[WC] YMoGe (P4/nmm), in the YTaGe lattice: average DOS within approximately ±0.2 eV of the Fermi level = 0.975 states/eV per atom, spin polarisation of the electronic states near the Fermi level = -11.24 %, maximum spin magnetic moment on a single atom = 0.038 Bohr magnetons
[PET-MAD-S 1.6 (machine-learned potential)] famatinite-type Cu3AsSe4: lowest zone-center optical phonon frequency (negative if imaginary) = 62.06 cm-1
[DFT (PBEsol)] MgZn2SeTe2 (I-4m2): atomic volume = 27.6 A^3/atom
[hybrid DFT (HSE06)] Mg3Zn4O7 (R3m), (0001) in-plane biaxial strain of +1%: theoretical E_g (direct) = 2.974 eV
[DFT (r2SCAN)] MnRh2Al3 (P4/mmm) (remark: doubtful): stiffness matrix element C44 = 127.5 GPa, Poisson's ratio (Voigt–Reuss–Hill average) = 0.235, polycrystalline longitudinal sound velocity = 6.395 km s⁻¹, S-wave velocity of the polycrystalline material = 3.765 km s⁻¹, Θ_D (elastic) = 523.6 K
[rVV10] ScSbSeTe2 (C2/m): lowest zone-center optical phonon frequency (negative if imaginary) = 39.20 cm-1
[r2SCAN-L] NbSi (Pnma): formation energy = -0.50 eV/atom
[DFT (PBEsol)] Hf3NbBi2P2 (P3m1): incompressibility = 126 GPa